Calculated properties

## (11-20)-oriented hexagonal Mn3N surface [#187], 3.8 Å film
DFT-PBEsol results
remark: doubtful
density of states within about 0.2 eV of the Fermi energy: 0.942 states/eV per atom
spin polarization near the Fermi level: 29.75 %
max. atomic spin moment m_s: 3.453 μ_B

## tetragonal ordered GaAs0.75Sb0.25 [#121], neutral Ga-on-As antisite (site 1 of 2), 40-atom cell, from the pure elements
DFT-r2SCAN results
E_form: 2.10 eV

## (11-20)-oriented trigonal In6Ni3Pd surface [#156], 8.8 Å film
DFT-PBEsol results
vacuum work function: 4.41 eV

## cubic ZnCoRuTa [#216], neutral vacant Ru site, 32-atom cell, from the pure elements
MACE-MPA-0 (machine-learned potential) results
E_form: 1.47 eV

## HfPdCu [I4mm], (110) surface, 9.5 Å film
BEEF-vdW results
density of states within about 0.2 eV of the Fermi energy: 0.512 states/eV per atom

## (11-20)-oriented hexagonal CrTaB4 surface [#191], 9.2 Å film
SevenNet-0 (machine-learned potential) results
surface energy σ: 1.93 J/m^2

## triclinic Sn3PtSr3 [#2], Sb atom occupying a Sn lattice site (next to 1 Pt and 1 Sn), 1 in 12
r²SCAN+D3(BJ)-ATM results
remark: doubtful: it includes the strain energy of another functional's geometry
substitutional energy: -0.64 eV

## TeSe2, sheet
DFT-HSE06 results
calculated largest eigenvalue gap in the neighborhood of the Fermi level: 2.139 eV
calculated gap between the highest occupied and lowest unoccupied levels: 2.139 eV

## NpH3 [P-3m1], neutral H vacancy (site 1 of 3), 48-atom cell, H-rich
DFT-HSE06 results
remark: doubtful: it includes the strain energy of another functional's geometry
E_form: -1.82 eV

## orthorhombic CrZrV2N4 [#47]
PBEsol+DMFT results
largest persistent d-electron local moment in the paramagnet: 2.560 μ_B
maximum short-time (τ = 0) d-shell moment: 2.853 μ_B

## tetragonal Co2RhHf3 [#123]
SevenNet-l3i5 (machine-learned potential) results
Voigt–Reuss–Hill shear modulus: 14.92 GPa
E_VRH: 43.47 GPa
elastic stiffness constant C11: 192.2 GPa
elastic stiffness constant C12: 150.1 GPa
elastic stiffness constant C13: 152.5 GPa
elastic stiffness constant C33: 215.1 GPa

## cubic AlCoMoTi [#216]
MACE-MPA-0 (machine-learned potential) results
elastic stiffness constant C11: 202.5 GPa
elastic stiffness constant C12: 175.1 GPa
elastic stiffness constant C44: -15.54 GPa

## monoclinic TiHf2S2Se4 [#12], nanosheet, 1 layer
HSE06+D3 results
calculated smallest valence-to-conduction band gap at the same k-point: 1.002 eV

## (100)-oriented monoclinic Hf3Ca2O8 surface [#12], 15.7 Å film
DFT-r2SCAN results
ionization potential: 4.38 eV

## monoclinic In5CuPd6 [#12], neutral vacant Pd site (next to 2 Cu, 6 In and 6 Pd), 24-atom cell
r²SCAN+SOC results
density of states within about 0.4 eV of the Fermi energy: 0.357 states/eV per atom

## L10 IrNb, Cd atom occupying a Nb lattice site, 1 in 16
DFT-r2SCAN results
lattice parameter a: 2.868 Å
cell length c: 3.858 Å
mean dopant–neighbour distance over the 12 closest atoms: 2.847 Å
per-atom volume change ΔV/V_0: 0.204 %

## tetragonal Mo2VB2 [#127]
DFT-HSE06 results
remark: doubtful: it includes the strain energy of another functional's geometry
ΔE_f: -0.67 eV per atom

## (110)-oriented tetragonal Mo4V5 surface [#139], 19.3 Å film
optPBE-vdW results
density of states within about 0.2 eV of the Fermi energy: 0.943 states/eV per atom

## hexagonal dinickel germanide [#194]
rMS-RPBEl results
density of states within about 0.4 eV of the Fermi energy: 0.563 states/eV per atom

## rhombohedral BiRb3F6 [#146], neutral vacant Rb site (site 1 of 3), 30-atom cell
WC results
net spin magnetisation per cell: 1 μ_B
max. atomic spin moment m_s: 0.211 μ_B

## (100)-oriented tetragonal FeYSi surface [#129], 6.0 Å film
DFT-PBEsol results
vacuum work function: 3.33 eV

## (100)-oriented tetragonal MoW6 surface [#139], 6.3 Å film
EAM (force field) results
surface energy σ: 2.92 J/m^2

## orthorhombic Sn2Y3Ge2 [#63]
PET-MAD-S 1.6 (machine-learned potential) results
incompressibility: 64 GPa

## (101)-oriented tetragonal Ni5Fe4Mn surface [#83], 8.9 Å film
DFT-HSE06 results
calculated E_gap: 0.00 eV